Calculations on a Zn atom (bonded to 5 O; 2.66 Å from the defect) at interstitial H (charge +1; as a hydroxyl; nearest metals Zn at 2.3 Å, Ga at 2.4 Å, Zn at 2.4 Å, In at 2.6 Å and Zn at 2.7 Å) in InGaZnO₄ (amorphous, quench rate = 3 K/ps) with HSE06 on r2SCAN geometries (remark: such values missed their lab check; a learned potential made the glass) yield a quadrupole coupling C_Q of ⁶⁷Zn of -15.8 MHz.